Simulation summary

Q: What does r2SCAN on r2SCAN+rVV10 geometries give for a surface O atom (bonded to Si, and to Mo of the adsorbate; 0.4 Å below the adsorbate-free surface's top heavy atom) beside the adsorbed product of the step O-Mo(NtBu)2(NMe2)* + H2S → O-Mo(NtBu)2(SH)* + HNMe2 (earlier: Mo(NtBu)2(NMe2)2 binds at O-H and loses NMe2 as HNMe2) on silanol-terminated SiO2 (α-cristobalite, (101) face) with 4.9 single ≡Si–OH sites per nm² (adsorbed at a surface density of 0.61 × 10¹⁴ per cm²) (remark: the product may have lower forms)?
A: The net Bader charge of the oxygen atom in the ground state is -1.41 e and the QTAIM charge of O in the presence of the core hole, including the hole's charge is -0.83 e.

Task: estimate the r2SCAN result for an aluminum-on-indium substitution paired with a tungsten-on-indium substitution in cubic In2O3 (In site (6 × O, 2.13–2.23 Å), q = +3).
Answer: O Bader charge (one atom, 1.1 Å from the defect center) -1.35 e, O Bader charge (one atom, 1.5 Å from the defect center) -1.15 e, O Bader charge (one atom, 2.3 Å from the defect center) -1.40 e, O Bader charge (one atom, 2.6 Å from the defect center) -1.40 e, O Bader charge (one atom, 2.8 Å from the defect center) -1.19 e and O QTAIM charge (single atom, 2.9 Å from the defect centre, lower-valued of 2 site types there) -1.26 e

Q: What does r2SCAN on r2SCAN+rVV10 geometries give for a surface O atom (bonded to 2 H and 3 Mg; donating 2 H bonds to O; 0.3 Å above the adsorbate-free surface's top heavy atom) beside reacted acetylacetone (enol) (split into C5H7O2 (with no bond to the surface) and H (on O)) on hydroxylated MgO(111), with 13.1 bridging OH per nm² (coverage 1.09 per nm²) (remark: other products may be lower)?
A: The net Bader charge of the oxygen atom in the ground state is -1.46 e and the QTAIM charge of O in the presence of the core hole, including the hole's charge is -0.89 e.

Task: estimate the r2SCAN result for an O atom (bonded to 4 Zr at 2.07 to 2.43 Å; 3.7 Å into the amorphous ZrO2 from the electrode's outer plane) in a stack of amorphous ZrO2 between Pt(111) electrodes (remark: one small model of the interface).
Answer: ground-state net Bader charge on the oxygen atom -1.37 e and increase in electron population on the core-hole atom from states within about 1 eV of the Fermi energy 0.00

Q: What does r2SCAN give for an O atom (bonded to 2 Zr at 1.91 to 2.05 Å with an angle of 139°; 1.6 Å from the defect's centre; 2.6 Å into the monoclinic ZrO2(010) from the electrode's outer plane) at an O vacancy (4.2 Å into the monoclinic ZrO2(010) from the electrode's outer plane) in a stack of m-ZrO2(010) with TiN(001) top and bottom electrodes and 5.5 additional O atoms per nm² (remark: one small model of the interface)?
A: The ground-state net Bader charge on the oxygen atom is -1.28 e and the increase in electron population on the core-hole atom from states within about 1 eV of the Fermi energy is 0.00.

Task: estimate the r2SCAN result for a zirconium-on-yttrium substitution paired with an yttrium vacancy in cubic Y2O3 (Ia-3, no. 206) (charge state -2, on the Y site with 6 O neighbors at 2.28 Å and the Y site with 6 O neighbors at 2.25–2.33 Å).
Answer: O Bader charge (one atom, 3.8 Å from the defect center) -1.45 e, O Bader charge (one atom, 4.1 Å from the defect center) -1.42 e, O Bader charge (one atom, 4.2 Å from the defect center) -1.42 e, avg. Bader charge (2 Y sites, 4.6 Å from defect center) 2.19 e and Y Bader charge (one atom, 5.2 Å from the defect center) 2.19 e

Task: estimate the r2SCAN on r2SCAN+rVV10 geometries result for a surface O atom (bonded to H and Hf, and to Zn of the adsorbate; level with the adsorbate-free surface's top heavy atom) beside the adsorbed product of the step O-H* + ZnEt2 → O-ZnEt* + C2H6 on hydroxylated m-HfO2(-111) surface with terminal OH, bridging OH and H2O coverages of 2.3, 2.3 and 2.3 nm⁻² (adsorbed at a surface density of 0.76 × 10¹⁴ per cm²) (remark: the product may have lower forms).
Answer: net Bader charge of the oxygen atom in the ground state -1.31 e and QTAIM charge of O in the presence of the core hole, including the hole's charge -0.84 e

Q: What does r2SCAN give for a calcium-on-gallium substitution paired with an oxygen vacancy in β-Ga2O3 (C2/m, no. 12) (charge state +1, at the 4-fold O-coordinated Ga site (Ga–O 1.84–1.87 Å), the 3-fold Ga-coordinated O site (1.84–1.94 Å) and the 6-fold O-coordinated Ga site (1.94–2.07 Å))?
A: The O Bader charge (one atom, 1.8 Å from the defect center) is -1.30 e, the Ga Bader charge (one atom, 2.0 Å from the defect center) is 1.92 e, the O Bader charge (one atom, 2.3 Å from the defect center) is -1.29 e, the O Bader charge (one atom, 2.6 Å from the defect center) is -1.31 e, the O Bader charge (one atom, 2.9 Å from the defect center) is -1.32 e and the avg. Bader charge (2 O sites, 3.1 Å from defect center) is -1.31 e.

Q: What does r2SCAN give for Ta on Zr's site next to a vacancy of Zr in monoclinic ZrO2 (P21/c) (charge -3, atom: O with 2 Zr at 1.93 to 2.01 Å, 2.1 Å from the defect)?
A: The net Bader charge on O in the ground state is -1.19 e and the Δq_Bader(O) relative to the pristine bulk is 0.11 e.

Task: estimate the r2SCAN on r2SCAN+rVV10 geometries result for a surface O atom (bonded to 2 Al, and to Sb of the adsorbate; accepting an H bond from O; level with the adsorbate-free surface's top heavy atom) beside the adsorbed product of the step O-H* + SbCl3 → O-SbCl2* + HCl on hydroxylated α-Al2O3(0001) (15.3 bridging OH/nm²) (adsorbed at a surface density of 0.73 × 10¹⁴ per cm²) (remark: the product may have lower forms; less sure, as electrons probably drifted into a level that the hole pulls down).
Answer: QTAIM charge of O in the presence of the core hole, including the hole's charge -0.86 e

Q: What does r2SCAN on r2SCAN+rVV10 geometries give for an O atom (bonded to C and Hf, and to Ru of the surface) of intact adsorbed Hf(MeCp)2Me(OMe) on bare Ru(0001) (coverage 0.63 per nm²) (remark: partly dissociated, with a bond stretched by over 18%; at best metastable, as a reacted form is lower)?
A: The net Bader charge of the oxygen atom in the ground state is -1.18 e, the QTAIM charge of O in the presence of the core hole, including the hole's charge is -0.74 e and the screening electrons gained by the adsorbate with the core hole (Bader count, which overstates charge transfer) is 0.63.

Q: What does r2SCAN give for a nitrogen-on-oxygen substitution paired with a titanium-on-hafnium substitution in ordered Hf0.5Zr0.5O2 (Pc, no. 7) (polar orthorhombic, layer-by-layer Hf/Zr ordering on (001), defect charge +3, O site (nearest neighbors: 2 Hf at 2.04–2.13 Å, 1 Zr at 2.17 Å))?
A: The avg. Bader charge (3 O sites, 3.1 Å from defect center) is -1.30 e, the avg. Bader charge (2 O sites, 3.2 Å from defect center) is -1.33 e, the O Bader charge (one atom, 3.4 Å from the defect center) is -1.34 e, the avg. Bader charge (2 O sites, 3.5 Å from defect center) is -1.33 e and the O Bader charge (one atom, 4.8 Å from the defect center) is -1.32 e.

Q: What does r2SCAN on r2SCAN+rVV10 geometries give for an O atom (bonded to C) of intact adsorbed Co(CO)3(NO) on clean Mo(110) surface (adsorbed at a surface density of 0.89 × 10¹⁴ per cm²) (remark: a charge-transfer final state, so the main line may lie higher)?
A: The QTAIM charge of O in the presence of the core hole, including the hole's charge is -0.72 e and the screening electrons gained by the adsorbate with the core hole (Bader count, which overstates charge transfer) is 0.86.

Task: estimate the r2SCAN on r2SCAN+rVV10 geometries result for a surface O atom (bonded to 4 Zn; 1.6 Å below the adsorbate-free surface's top heavy atom) beside reacted HCl (split into Cl (on Zn) and H (on O)) on fluorinated wurtzite ZnO(10-10) slab, 11.9 F per nm² (adsorbed at a surface density of 0.75 × 10¹⁴ per cm²) (remark: the surface is metastable, as it has a lower form; other products may be lower).
Answer: net Bader charge of the oxygen atom in the ground state -1.24 e and QTAIM charge of O in the presence of the core hole, including the hole's charge -0.78 e

Task: estimate the r2SCAN on r2SCAN+rVV10 geometries result for a surface O atom (bonded to 2 Ta, and to Zr of the adsorbate; 1.7 Å below the adsorbate-free surface's top heavy atom) beside the adsorbed product of the step O-Zr(NMe2)3* + H2O → O-Zr(NMe2)2(OH)* + HNMe2 (earlier: Zr(NMe2)4 binds at O-H and loses NMe2 as HNMe2) on amorphous Ta2O5 with 4.7 OH per nm² (coverage 0.79 per nm²) (remark: one small patch, and a learned potential made the glass; the surface is metastable, as it has a lower form; one NMe2 had taken a further hydrogen beforehand, which the equation doesn't show; the product may have lower forms).
Answer: net Bader charge of the oxygen atom in the ground state -1.27 e and QTAIM charge of O in the presence of the core hole, including the hole's charge -0.79 e

Task: estimate the r2SCAN on r2SCAN+rVV10 geometries result for a surface O atom (bonded to 3 La, and to Ta of the adsorbate; 0.2 Å below the adsorbate-free surface's top heavy atom) beside the adsorbed product of the step O-H* + O-Ta(NMe2)4* → (O)2Ta(NMe2)3* + HNMe2 (earlier: Ta(NMe2)5 binds at O-H and loses NMe2 as HNMe2) on hydroxyl-terminated hexagonal La2O3(0001) with a surface OH density of 10.0 nm⁻² (adsorbed at a surface density of 0.83 × 10¹⁴ per cm²) (remark: one of several forms of this termination; the surface is metastable, as it has a lower form; the product may have lower forms).
Answer: net Bader charge of the oxygen atom in the ground state -1.26 e

Task: estimate the r2SCAN on r2SCAN+rVV10 geometries result for a surface O atom (bonded to 2 H and Ge; donating an H bond to Cl, donating an H bond to O; 0.1 Å below the adsorbate-free surface's top heavy atom) beside reacted Cl2 (split into Cl (on Ge) and Cl (with no bond to the surface)) on Ge(100)-(2×1), with one OH and one H on each dimer, and every OH on the same side of the row (coverage 0.78 per nm²) (remark: other products may be lower).
Answer: net Bader charge of the oxygen atom in the ground state -1.29 e and QTAIM charge of O in the presence of the core hole, including the hole's charge -0.83 e

Task: estimate the r2SCAN on r2SCAN+rVV10 geometries result for an O atom (in HO2; bonded to O, and to Ti of the surface) of reacted O3 (split into HO2 (with H from the slab, on Ti) and O (on Ti)) on TiN(111) with a full NH adlayer extending the nitrogen sublattice (adsorbed at a surface density of 1.08 × 10¹⁴ per cm²) (remark: an idealized termination; other products may be lower).
Answer: net Bader charge of the oxygen atom in the ground state -0.54 e, QTAIM charge of O in the presence of the core hole, including the hole's charge -0.37 e and screening electrons gained by the adsorbate with the core hole (Bader count, which overstates charge transfer) 0.72

Task: estimate the r2SCAN result for a phosphorus-on-silicon substitution paired with silicon on the hafnium site in zircon-type HfSiO4 (q = +1).
Answer: O Bader charge (one atom, 3.1 Å from the defect center) -1.48 e, avg. Bader charge (2 O sites, 3.4 Å from defect center) -1.56 e, avg. Bader charge (2 Si sites, 4.1 Å from defect center) 3.18 e, Si Bader charge (one atom, 4.3 Å from the defect center) 3.18 e and Hf Bader charge (one atom, 4.8 Å from the defect center) 2.74 e

Task: estimate the r2SCAN result for an added oxygen atom in amorphous Ti42C17N41 (in one cell, at the most stable site, with nearby atoms Ti 1.75, Ti 1.94, N 2.55 Å away) (remark: a learned potential made the glass).
Answer: partial charge on oxygen from Bader analysis -1.08 e, approximate partial molar volume of oxygen (per atom) 4.6 Å3 and greatest distance moved by a host atom (one of the nitrogen atoms) 0.91 Å

Task: estimate the r2SCAN on r2SCAN+rVV10 geometries result for an O atom (bonded to C, and to Ga of the surface; accepting an H bond from O) of intact adsorbed hexafluoroacetylacetone (enol) on clean In0.5Ga0.5As(110) (adsorbed at a surface density of 0.69 × 10¹⁴ per cm²) (remark: the alloy is an ordered stand-in).
Answer: net Bader charge of the oxygen atom in the ground state -1.25 e, QTAIM charge of O in the presence of the core hole, including the hole's charge -0.75 e and screening electrons gained by the adsorbate with the core hole (Bader count, which overstates charge transfer) 0.35

Task: estimate the r2SCAN on r2SCAN+rVV10 geometries result for a surface O atom (bonded to 2 Ti, and to Cl of the adsorbate; 0.1 Å above the adsorbate-free surface's top heavy atom) beside reacted ClF3 (split into ClF2 (on O) and F (on Ti)) on bare anatase TiO2(101) (coverage 0.86 per nm²) (remark: other products may be lower).
Answer: net Bader charge of the oxygen atom in the ground state -0.98 e and QTAIM charge of O in the presence of the core hole, including the hole's charge -0.65 e

Q: What does r2SCAN give for a magnesium-on-titanium substitution paired with a niobium-on-titanium substitution in tetragonal SrTiO3 (I4/mcm, no. 140) (charge -1, atom: O with 1 Nb at 1.90 Å, 1 Mg at 2.01 Å and 4 Sr at 2.64 to 2.94 Å, 1.9 Å from the defect)?
A: The net Bader charge on O in the ground state is -1.33 e and the Δq_Bader(O) relative to the pristine bulk is -0.02 e.

Q: What does r2SCAN on r2SCAN+rVV10 geometries give for an O atom (bonded to Mo) of intact adsorbed MoO2Cl2 on bare Pd(111) (coverage 0.95 per nm²) (remark: at best metastable, as a reacted form is lower)?
A: The net Bader charge of the oxygen atom in the ground state is -0.76 e, the QTAIM charge of O in the presence of the core hole, including the hole's charge is -0.58 e and the screening electrons gained by the adsorbate with the core hole (Bader count, which overstates charge transfer) is 0.91.